## LaYAgAl (space group P4mm), lattice fixed to that of LaYAgZn
HSE06 results
near-Fermi-level density of states (DOS, window half-width ≈ 0.2 eV): 0.609 states/eV per atom
avg. Fermi velocity v_F: 3.556 10⁵ m/s

## RuW2C2N (space group Amm2)
PBEsol results
near-Fermi-level density of states (DOS, window half-width ≈ 0.2 eV): 0.297 states/eV per atom
direction-averaged Drude plasma frequency: 3.381 eV
direction-averaged resistivity scaling figure of merit (ρ_0λ): 18.37 10⁻¹⁶ Ω m²

## Mn2B (space group I4/mcm)
AM05 results
near-Fermi-level density of states (DOS, window half-width ≈ 0.2 eV): 0.795 states/eV per atom

## SrCaGa2 (space group Amm2)
MS2 results
near-Fermi-level density of states (DOS, window half-width ≈ 0.2 eV): 0.490 states/eV per atom
avg. Fermi velocity v_F: 5.077 10⁵ m/s

## BaWAs3 (space group C2/m), at a pressure of 1.5 GPa
PBEsol results
near-Fermi-level density of states (DOS, window half-width ≈ 0.2 eV): 0.400 states/eV per atom

## MoRu5 (space group P-62m)
HSE06 results
near-Fermi-level density of states (DOS, window half-width ≈ 0.2 eV): 0.576 states/eV per atom

## MgCdInBi (space group Pmmm), -2.4% uniaxial strain along [001], other dimensions held
LDA results
near-Fermi-level density of states (DOS, window half-width ≈ 0.2 eV): 0.406 states/eV per atom
avg. Fermi velocity v_F: 9.580 10⁵ m/s
strain energy E_s: 3.503 meV atom⁻¹
longitudinal stress in uniaxial tension (+) or compression (−): -1.842 GPa

## TaAl3 (space group Pm-3m)
WC results
near-Fermi-level density of states (DOS, window half-width ≈ 0.2 eV): 0.551 states/eV per atom
avg. Fermi velocity v_F: 5.685 10⁵ m/s

## CeHCl2 (space group P63/mmc)
LDA results
near-Fermi-level density of states (DOS, window half-width ≈ 0.2 eV): 2.007 states/eV per atom
spin polarization P close to the Fermi level: 99.93 %
largest single-site spin moment (m_max): 0.952 μ_B

## Ca2Mg2Au4AlGa (space group C222), under biaxial strain of -4.5% in the (010) plane
rev-vdW-DF2 results
remark: doubtful
near-Fermi-level density of states (DOS, window half-width ≈ 0.2 eV): 0.427 states/eV per atom

## In2B3P4As (space group R3m)
PBEsol results
near-Fermi-level density of states (DOS, window half-width ≈ 0.2 eV): 0.177 states/eV per atom

## Zr4CoCu (space group Cmmm)
HSE06 results
near-Fermi-level density of states (DOS, window half-width ≈ 0.2 eV): 0.466 states/eV per atom